Rb6ZnS4 (P63mc) by DD-r2SCANH with spin-orbit coupling => theoretical band-gap energy 3.79 eV